Simulation summary

Compound; Space group; Method; Remark; Mixing enthalpy with respect to C2/m LuAg5 and C2/m LuLi5 [meV per atom]
LuLi3Ag2; C2/m; r2SCAN+D3(BJ)+SOC; doubtful: it includes the strain energy of another functional's geometry; -93.57